AlInN2 (#160), +0.8% biaxial strain in the (0001) plane | PBEsol | volume 13.0 Å³ per atom